| crystal | symmetry | functional | result |
|---|---|---|---|
| AlCo3Fe2 | No. 65 | r2SCAN | width of the photon-energy interval showing hyperbolic behaviour 0.00 eV; chroma C* 2; CIELAB L* 79; colour coordinate a* -2; yellowness (b*) 1; minimum plasma energy over polarizations 5.40 eV |
| Ni2Fe3 | No. 123 | r2SCAN+rVV10 | width of the photon-energy interval showing hyperbolic behaviour 0.00 eV; chroma C* 4; CIELAB L* 83; colour coordinate a* -2; yellowness (b*) 4; minimum plasma energy over polarizations 6.01 eV |
| triiron phosphide | No. 225 | r2SCAN | width of the photon-energy interval showing hyperbolic behaviour 0.00 eV; chroma C* 10; CIELAB L* 84.5; colour coordinate a* -7; yellowness (b*) 8; minimum plasma energy over polarizations 6.10 eV |
| InMgSr3 | No. 63 | r2SCAN+rVV10 | width of the photon-energy interval showing hyperbolic behaviour 0.00 eV; chroma C* 5; CIELAB L* 77; colour coordinate a* 4; yellowness (b*) -3; minimum plasma energy over polarizations 2.34 eV |
| MnZrSi | No. 62 | r2SCAN+rVV10 | width of the photon-energy interval showing hyperbolic behaviour 0.00 eV; chroma C* 3; CIELAB L* 77; colour coordinate a* -2; yellowness (b*) 2; total solar absorptance of a smooth, flat surface 47 % |
| Sn2CdAs2 | No. 166 | r2SCAN+rVV10 | width of the photon-energy interval showing hyperbolic behaviour 0.00 eV; chroma C* 3; CIELAB L* 85; colour coordinate a* -3; yellowness (b*) 0.0; minimum plasma energy over polarizations 4.13 eV |
| Zn7Pt4Ca3 | No. 12 | r2SCAN | width of the photon-energy interval showing hyperbolic behaviour 0.00 eV; chroma C* 10; CIELAB L* 85; colour coordinate a* 1; yellowness (b*) 10; minimum plasma energy over polarizations 3.25 eV |
| Ta4FeGa | P3m1 | r2SCAN | width of the photon-energy interval showing hyperbolic behaviour 0.00 eV; chroma C* 2; CIELAB L* 80; colour coordinate a* 0.00; yellowness (b*) 2; minimum plasma energy over polarizations 2.40 eV |
| TaTi3N2 | No. 63 | r2SCAN | width of the photon-energy interval showing hyperbolic behaviour 0.00 eV; chroma C* 2; CIELAB L* 77; colour coordinate a* 0.00; yellowness (b*) 2; minimum plasma energy over polarizations 3.08 eV |
| PrSbTe | P4/nmm | r2SCAN | width of the photon-energy interval showing hyperbolic behaviour 0.43 eV; chroma C* 14; CIELAB L* 61.2; colour coordinate a* 5; yellowness (b*) -13; minimum plasma energy over polarizations 1.01 eV |
| Co4Sc4Ge7 | No. 139 | r2SCAN | width of the photon-energy interval showing hyperbolic behaviour 0.00 eV; chroma C* 2; CIELAB L* 74; colour coordinate a* 1; yellowness (b*) 2; minimum plasma energy over polarizations 1.32 eV |
| Pb2Pt3Te2 | No. 59 | r2SCAN | width of the photon-energy interval showing hyperbolic behaviour 0.00 eV; chroma C* 3.6; CIELAB L* 72; colour coordinate a* 4; yellowness (b*) 1; minimum plasma energy over polarizations 2.02 eV |